First-principles data

Crystal	Space group	Case	Functional	Electron work function [eV]
Ta3Al	Cmcm, #63	(001) slab, 9.3 Å film	optB88-vdW	5.05
RhNiCu2	R-3m, #166	(11-20) slab, 3.9 Å film	r2SCAN	4.38
Nb2ZnAl3	P6_3/mmc, #194	(10-10) slab, 4.4 Å film	PBEsol	4.43
YZrBi	I4/mmm, #139	(100) slab, 8.5 Å film	r2SCAN	3.66